With PBE+D3, we obtain for a (111) slab of cubic Al$_{3}$Ag (space group Pm-3m) (4.7 Å thin film) a theoretical energy band gap of 0.0 eV.
Calculations on a (11-20) slab of rhombohedral AuAg (space group R-3m) (5.9 Å thin film) with PBE+rVV10L (remark: doubtful: it includes the strain energy of another functional's geometry) yield a surface energy of 1.2 J m-2.
Calculations on a (11-20) slab of trigonal ordered GaP$_{0.5}$Sb$_{0.5}$ (space group P3m1) (4.1 Å thin film) with r²SCAN yield an average nearest-neighbor distance of 2.368 Å, a film thickness t from the outermost nuclear positions of 2.949 Å and a shortest interatomic distance d$_{min}$ of 2.288 Å.
Calculations on A15 V$_{3}$Sn with PW91 (remark: doubtful) yield an electronic density of states near the Fermi level (within about 0.4 eV) of 1.214 states/eV per atom.
With GGA-PBEsol, we obtain for a neutral S vacancy (next to 4 Zn) in MgZn2S3 (space group R3m) (24-atom cell) a theoretical largest eigenvalue gap in the neighborhood of the Fermi level of 1.660 eV and a theoretical HOMO-LUMO gap of 1.660 eV.
Calculations on Fe3PtPd2 (space group P4/mmm) with EAM (force field) yield an average volume per atom of 13 Å³ per atom.
With GGA-PBE, we obtain for Cu substituting for Pb in ScPb2TaO6 (space group Amm2) (1 in 8) (remark: doubtful: it includes the strain energy of another functional's geometry) a substitution energy E$_{sub}$ of 2.4 eV.
With PBE+D3(BJ), we obtain for Zn substituting for Al in Ga2AlPAs2 (space group I-4m2) (1 in 5) (remark: doubtful: it includes the strain energy of another functional's geometry) a substitution energy E$_{sub}$ of 1.2 eV.